First-principles data

Within r2SCANh, CaLa7Ta7SeO32 in P1 is found to have a calculated band gap of 4.23 eV.
Sr2Mn2O5 in Pbam was studied in r2SCAN+U, where its calculated band gap equals 1.97 eV.
Ba8AuTa15O24(PO4)16 in R3 was studied in HSE06 hybrid DFT, where its calculated band gap equals 2.93 eV.
Within HSE06 hybrid DFT, Tm2MgCS2 in P-3m1 (remark: 4f levels left out) is found to have a calculated band gap of 1.16 eV.
monoclinic Ca₂Al₆O₁₁ in C2/m, no. 12 was studied in r2SCAN meta-GGA, where its calculated band gap equals 5.66 eV.
Within HSE06 hybrid DFT, monoclinic GeSi₁₁C₁₂ in Pm, no. 6 is found to have a calculated band gap of 3.09 eV.
monoclinic Na₄Mn₁₁O₂₄ in C2/m, no. 12 was studied in r2SCAN+U, where its calculated band gap equals 1.61 eV.
Within HSE06 hybrid DFT, Ni2Zn3Sn in Fd-3m is found to have a calculated band gap of 0.00 eV.
tetragonal La₂ZnO₂Te₂ in P4₂/nmc, no. 137 was studied in HSE06 hybrid DFT, where its calculated band gap equals 2.51 eV.
CdZnTe2 in P-4m2 was studied in DD-r2SCANH with spin-orbit coupling, where its calculated band gap equals 1.81 eV.
rhombohedral Sc₂CuAl₃ in R3̄m, no. 166 was studied in r2SCAN meta-GGA, where its calculated band gap equals 0.00 eV.
Within evGW0, tetragonal CsGaGe₄Se₁₀ in I4̄, no. 82 is found to have a calculated band gap of 3.69 eV.
Within r2SCAN meta-GGA, cubic CuRh₂Se₂S₂ in F4̄3m, no. 216 is found to have a calculated band gap of 0.00 eV.
trigonal W₁₂Te₂Se₁₁S₁₁ in P31m, no. 157 was studied in DD-RSH-CAM with spin-orbit coupling, where its calculated band gap equals 1.01 eV.
rhombohedral MgHgSeS in R3m, no. 160 was studied in HSE06 hybrid DFT, where its calculated band gap equals 1.24 eV.
Within HSE06 hybrid DFT, monoclinic LaYI₂Cl₄ in C2, no. 5 is found to have a calculated band gap of 4.71 eV.
Within r2SCAN+rVV10, 3R-CuAlO₂ is found to have a calculated band gap of 2.26 eV.
tetragonal CsLa₂Ir₆Al₂As₄ in I4/mmm, no. 139 was studied in r2SCAN meta-GGA, where its calculated band gap equals 0.00 eV.
Within HSE06 hybrid DFT, triclinic CoGa₃(BO₃)₄ in P1̄, no. 2 is found to have a calculated band gap of 4.24 eV.
orthorhombic Ca₈Ni₃Au₅ in Cmm2, no. 35 was studied in r2SCAN meta-GGA, where its calculated band gap equals 0.00 eV.
Within r2SCAN meta-GGA, cubic Hf₈ON₇ in Fm3̄m, no. 225 is found to have a calculated band gap of 0.00 eV.
orthorhombic Sr₂GeO₄ in Pnma, no. 62 was studied in HSE06 hybrid DFT, where its calculated band gap equals 5.55 eV.
Within HSE06 hybrid DFT, BeCN2 in Cmc21 is found to have a calculated band gap of 1.97 eV.
Within HSE06 hybrid DFT, trigonal Rb₃Al₁₁O₁₈ in P3̄m1, no. 164 is found to have a calculated band gap of 5.12 eV.